DFT results

Zr3V2Zn [P4/mmm], cell parameters taken from Zr3Ti2Zn by DFT-r2SCAN → mean nearest-neighbor separation 2.982 Å, average V-site bond length (12 nearest neighbors) 3.013 Å
Fe3Cu [I4/mmm] by r²SCAN+rVV10 → net magnetic moment μ 2.10 μ_B/atom
Mg2SnZn2O5 [R3m] by DFT (LDA) → heat of formation -2.04 eV/atom
Al2STe2 [Imm2] by DFT (LDA) → me* 0.20 m₀
w-BN, +1.2% uniaxial deformation along [1-100] by B3LYP → calculated E_gap 7.35 eV [experiment: unstrained BN (phase not stated): band gap 6.4 eV (300 K, indirect)]
stannite Cu2CdSnS4 [I-42m], +2.4% uniaxial deformation along [001] by PET-OMAD-S (machine-learned potential) (remark: without LO-TO splitting) → highest Γ-point phonon frequency 331 cm-1
rhombohedral perovskite KNbO3, (0001) biaxial strain, ε = -2% by SevenNet-0+D3(BJ) (machine-learned potential) → energy relative to the unstrained structure 8.791 meV per atom, average in-plane stress (tensile positive) -5.415 GPa
GaAl4N2Sb3 [I-4m2] by LAK → density of states within about 0.2 eV of the Fermi energy 0.342 states/eV per atom
Lu2RhNi [P4/mmm] by PET-OMat-S (machine-learned potential) → lowest zone-center optical phonon frequency (negative if imaginary) 67.25 cm-1
BaCa2ZnO4 [Cmmm] by DFT-PBEsol → me* 0.67 m₀
RbY2TlS4 [P-6m2] by DFT-PBEsol → me* 0.77 m₀
Li3PSe4 [P-43m] by PET-OMAD-S (machine-learned potential) → cell volume per atom 30.0 Å^3/atom